Crystal	Space group	Case	Functional	Remark	Average volume per atom [Å³ per atom]
trigonal CuLaMgP₂	#156	-	r2SCAN	-	20.6
cubic Sc₃CdC	#221	-	PBEsol	-	18.4
monoclinic Ag₆AsPS₈	#6	-0.8% uniaxial strain parallel to [100]	r2SCAN	-	22.0
cubic MnSrBaTeO₆	#216	-	PBEsol	not the ground state	13.2